transition-state theory on rev-vdW-DF2//r2SCAN+rVV10 predicts that the etch step (*Si)2(*SiCl)Si• + CHF3(g) → (*Si)2(*SiCl)SiF + CHF2(g) (the dangling bond taking F from CHF3) on Si(100)-(2×1), with one Cl on each dimer atom (1.18 nm² cell) (remark: r2SCAN+rVV10 missed its lab check on barriers; semilocal DFT tends to lower or remove radicals' barriers) has a log10 of the rate of crossing the barrier in s⁻¹ (from the gas at 1 Torr, per free site, 25 °C) of -7.0, a log10 of the rate of crossing the barrier in s⁻¹ (from the gas at 1 Torr, per free site, 250 °C) of -2.8, a log10 of the rate of crossing the barrier in s⁻¹ (from the gas at 1 Torr, per free site, 600 °C) of -0.3, a log10 of the rate constant of crossing the barrier in s⁻¹ (from the adsorbed state, 25 °C) of 0.9 and a log10 of the rate constant of crossing the barrier in s⁻¹ (from the adsorbed state, 250 °C) of 6.0.